Computed values

According to DFT-PBE, Sb2TiAlO6 (space group Pmm2) has a density of states within about 0.2 eV of the Fermi level of 0.239 states/eV per atom, a spin polarisation near the Fermi level of 51.55 % and a largest spin moment on one atom of 0.474 μB.
According to PBE+D3(BJ), WTiO4 (space group P-6m2) (on the lattice of WMoO4) (remark: without LO-TO splitting) has a highest zone-center phonon frequency of 726 cm⁻¹.
At the PET-MAD-S 1.6 (machine-learned potential) level, Rb2NiTe2 (space group Immm) (under +1.5% shear between [100] and [010]) shows an energy relative to the unstrained cell of 0.426 meV/atom and a shear stress of 0.273 GPa.
At the PET-OMat-S (machine-learned potential) level, Sr2HfMnO6 (space group P4/mmm) ((001) plane strained biaxially by +1.2%) (remark: not the ground state) shows an energy relative to the unstrained cell of 3.738 meV/atom and a mean in-plane stress, positive in tension of 3.729 GPa.